First-principles data

crystal, symmetry, case, method, result
CrNbSe5(0 0 1) slab, P2_1/m, "outermost layer half a plane of Se, subsurface NbSe", r2SCAN+rVV10, out-of-plane displacement of outer selenium atoms (positive away from the slab centre) -0.11 Å
HoCrB4(1 0 0) slab, Pbam, "outermost layer B (out of HoCrB2), subsurface B, HoCrB (out of HoCrB2) and B", DFT-r2SCAN, out-of-plane displacement of outer boron atoms (positive away from the slab centre) -0.30 Å
GaTaO4(1 0 0) slab, C2/m, "outermost layer O, subsurface Ga, O and O", DFT-r2SCAN, out-of-plane displacement of outer oxygen atoms (positive away from the slab centre) -0.07 Å
Ba6Ga2O(1 0 -1) slab, P2_1/c, "outermost layer Ba, subsurface Ba and Ba", DFT-r2SCAN, out-of-plane displacement of outer barium atoms (positive away from the slab centre) -0.04 Å